First-principles data

Task: estimate the DFT-LDA result for Y₂Ag₂MgGa₂ in P-1 (C2/m-ordered).
Answer: theoretical energy gap 0.0 eV

Q: What does DFT (PBEsol) give for RbKSnCl₆ in I-4?
A: The theoretical energy gap is 2.6 eV.